According to r2SCAN, zirconium on the tantalum site in Na2LiTaS4 [No. 111] (substituted fraction x = 1/4) has a lattice constant a of 6.887 Å, a lattice constant c of 6.112 Å, a mean distance from the doped site to its 4 nearest neighbours of 2.394 Å and a change in volume per atom of 0.928 %. At the PBEsol level, Pb3SnS4 [No. 12] shows a calculated band gap of 0.00 eV. According to r2SCAN, Au3Zn7Cu [Cm] has a density of 11.51 g/cm³, a mean distance to the nearest neighbour of 2.675 Å, a lattice constant a of 8.804 Å, a lattice constant b of 3.832 Å, a lattice constant c of 9.788 Å and a β of the conventional cell of 103.6 °. According to r2SCAN+SOC, a neutral arsenic antisite on the antimony site (site 1 of 2) in In7PAs4Sb2 [No. 1] (28-atom supercell, referenced to the pure elements) (remark: doubtful: it includes the strain energy of another functional's geometry) has a defect formation energy of -0.34 eV. According to r2SCAN, Ni8Sn2Sb(001) [No. 71] (slab thickness = 10.9 Å) has a density of states within about 0.2 eV of the Fermi level of 0.775 states/eV per atom. According to DD-RSH-CAM, BeLa3AlS7 [No. 173] has a calculated widest gap near the Fermi level of 3.318 eV and a calculated gap between filled and empty levels of 3.318 eV. According to r2SCAN, the (110) surface of Ba2MgBi2 [Cmc21] (19.2 Å film) has a surface energy of 0.66 J/m2. According to PBEsol, the (11-20) surface of Ga4NP2As [P3m1] (3.7 Å film) has an ionization energy of 5.65 eV. At the HSE06 level, silver on the zinc site (6-fold site) in Hf3Zn3N [No. 227] (substituted fraction x = 1/12) shows a substitution energy of 0.38 eV. At the r2SCAN level, cobalt on the platinum site (12-fold site) in Sc2Pt3CuSi4 [No. 115] (substituted fraction x = 1/12) shows a lattice constant a of 3.883 Å, a lattice constant c of 10.41 Å, a mean distance from the doped site to its 12 nearest neighbours of 2.688 Å and a change in volume per atom of -1.097 %. According to r2SCAN, Ga6As3P2Sb [No. 8] has a calculated band gap of 0.43 eV. At the HSE06 level, cesium on the potassium site in KAcCl4 [No. 123] (substituted fraction x = 1/4) shows a calculated widest gap near the Fermi level of 5.813 eV and a calculated gap between filled and empty levels of 5.813 eV. According to r2SCAN, Si4SOSe6 [Cm] (remark: doubtful: it includes the strain energy of another functional's geometry) has an energy of formation of -0.78 eV/atom. At the HSE06 level, Ba2AuO2I(11-20) [No. 166] (slab thickness = 10.8 Å) shows a calculated band gap of 3.08 eV. According to HSE06, Cd3Se2Te [No. 119] has a lattice constant a of 4.451 Å and a lattice constant c of 18.78 Å. At the r2SCAN level, BaSrMgIn(110) [No. 216] (slab thickness = 11.7 Å) shows a mean distance to the nearest neighbour of 3.322 Å, a distance between the film's outermost nuclei of 10.40 Å and a shortest distance between two atoms of 3.119 Å. According to PBEsol, the (11-20) surface of CaZnOS [P63mc] (7.5 Å film) has an electron affinity of 2.36 eV. According to MACE-MPA-0 (machine-learned potential), BaMgInGa3 [No. 156] has a volume of 25.2 Å³/atom. At the r2SCAN level, ScPdNiGa(110) [No. 216] (slab thickness = 8.7 Å) shows a mean distance to the nearest neighbour of 2.561 Å, a distance between the film's outermost nuclei of 6.761 Å and a shortest distance between two atoms of 2.485 Å. At the mTASK level, CsNa5Bi2 [No. 156] shows a calculated smallest direct gap of 1.646 eV. According to HISS, lithium on the zinc site in CaZnSi [No. 194] (substituted fraction x = 1/8) has a density of states within about 0.4 eV of the Fermi level of 0.166 states/eV per atom. According to HSE06, K2NaI3(100) [No. 71] (slab thickness = 9.5 Å) has a surface energy of 0.18 J/m2. At the HSE06 level, NaLiScSbS4 [No. 10] shows a mean electron mass of 0.49 m_e. At the GAM level, the (001) surface of HfZr2 [Cmcm] (7.6 Å film) shows a density of states within about 0.2 eV of the Fermi level of 1.853 states/eV per atom.